Crystal & Symmetry & Case & Functional & Remark & Result \\
\hline
LaBaAlTiO$_6$ & F$\bar{4}$3m & - & DFT (PBE) & - & lowest optical-branch frequency at the BZ center (negative for an imaginary mode) -114.4 cm^-1 \\
CoNiSiS$_4$ & Cm & - & DFT (PBEsol) & - & mass density 4.202 g/cm³; average nearest-neighbor distance ⟨d$_{NN}$⟩ 2.196 angstrom; unit cell dimension a 11.60 angstrom; unit-cell parameter b 3.313 angstrom; lattice constant c 5.769 angstrom; ∠(a, c) of the conventional cell 102.4 deg \\
Al3GaSe6 & R3 & - & DFT-LDA & - & harmonic average of the effective mass of holes over crystal directions 0.470 m0 \\
MgZnTe$_2$ & P$\bar{4}$m2 & - & PET-OMAD-S (machine-learned potential) & - & atomic volume 31 Å³/atom \\
In$_2$AlSb$_3$ & C222$_1$ & in the Ga$_2$AlSb$_3$ lattice & PET-OMAD-S+D3(BJ) (machine-learned potential) & - & bulk elastic modulus 19 GPa \\
Pd$_2$NiSi$_6$ & Immm & - & r2SCAN meta-GGA & - & average DOS within approximately ±0.2 eV of the Fermi level 0.262 states/eV per atom \\
cubic potassium tetrahydridoborate & F$\bar{4}$3m & - & r2SCAN meta-GGA & - & electron band mass 0.65 m0 \\
InGaAl4N6 & P3m1 & +1.6% biaxial strain in the (11-20) plane & MACE-MPA-0+D3(BJ) (machine-learned potential) & - & atomic volume 12 Å³/atom \\
CrCl$_2$ (chromium dichloride) & Pnn2 & - & PBE0 & - & calculated E$_g$ 3.4 eV \\
Al$_2$B$_3$N$_5$ & Cm & -4.5% biaxial strain parallel to (001), zero out-of-plane strain & DFT (PBE) & - & energy difference ΔE with respect to the unstrained lattice 69.85 meV/atom; mean in-plane stress (negative in compression) -29.46 GPa \\
ScTi$_3$N$_4$ & Pm$\bar{3}$m & - & DFT (PBE) & - & unit cell dimension a 4.307 angstrom; mass density 5.083 g/cm³; average nearest-neighbor distance ⟨d$_{NN}$⟩ 2.153 angstrom; minimum first-shell coordination distance d$_{min}$ of N 2.153 angstrom; longest N bond length in the first coordination shell 2.153 angstrom \\
WMoS3Te & P3m1 & +3% biaxial strain in the (0001) plane & PBE+D3(BJ) & - & unit cell dimension a 3.329 angstrom; lattice constant c 12.29 angstrom; mass density 7.087 g/cm³; average nearest-neighbor distance ⟨d$_{NN}$⟩ 2.482 angstrom; minimum first-shell coordination distance d$_{min}$ of S 2.425 angstrom; longest S bond length in the first coordination shell 2.444 angstrom \\
BiSBr & - & sheet, +1.5% biaxial strain in its plane & PET-OMat-S (machine-learned potential) & without LO-TO splitting & highest phonon wavenumber at q = 0 (without LO–TO splitting) 233 cm^-1 \\
hcp Ru & P63/mmc & -0.8% biaxial strain in the (10-10) plane & DFT (PBE) & without LO-TO splitting & highest phonon wavenumber at q = 0 (without LO–TO splitting) 268 cm^-1 \\
In3GaSe4 & P3m1 & +1% uniaxial strain along [11-20] & PBE+D3(BJ) & - & calculated E$_g$ 0.3 eV \\
SnSi3O8 & Cmmm & +1.2% uniaxial strain along [100] & DFT (PBEsol) & - & lowest optical-branch frequency at the BZ center (negative for an imaginary mode) 180.8 cm^-1; orientationally averaged electronic relative permittivity ε$_r$,∞ 3.757; orientationally averaged refractive index in the long-wavelength limit 1.938 \\
Nb3Al5 & Pmmm & -0.75% biaxial strain in the (001) plane & DFT (PBEsol) & doubtful & energy difference ΔE with respect to the unstrained lattice 1.354 meV/atom \\
WS$_3$ (tungsten(VI) sulfide) & Pm$\bar{3}$m & - & DFT (PBE) & - & bulk elastic modulus 99 GPa \\
HfTi2NbN4 & Pmm2 & - & MACE-MPA-0 (machine-learned potential) & without LO-TO splitting & highest phonon wavenumber at q = 0 (without LO–TO splitting) 549 cm^-1 \\
WMoS$_2$Te$_2$ & P3m1 & - & PBE+D3(BJ) & - & lowest optical-branch frequency at the BZ center (negative for an imaginary mode) 31.71 cm^-1 \\
Sn$_3$Sb$_5$ & P4mm & - & r2SCAN+SOC & - & average DOS within approximately ±0.2 eV of the Fermi level 0.241 states/eV per atom \\
WMoTe4 & - & sheet, +1.2% biaxial strain in its plane & PBE+rVV10L & - & electron band mass 0.40 m0 \\
Ga$_6$AlP$_2$As$_5$ & R3m & -2% [0001] uniaxial strain & r2SCAN meta-GGA & - & electron band mass 0.13 m0 \\
Al2GaAs3 & I-4m2 & +1% biaxial strain in the (110) plane & SevenNet-l3i5 (machine-learned potential) & - & lowest optical-branch frequency at the BZ center (negative for an imaginary mode) 83.36 cm^-1 \\